{"formula": "TiScC", "sg": "F-43m, #216", "xc": "PBEsol", "shear modulus [GPa]": 66, "Young's modulus [GPa]": 165}
{"formula": "Ca3P2O8", "sg": "P-1, #2", "xc": "DD-r2SCANH", "excess of the least direct gap over the band gap by DD-r2SCANH [eV]": 0.07}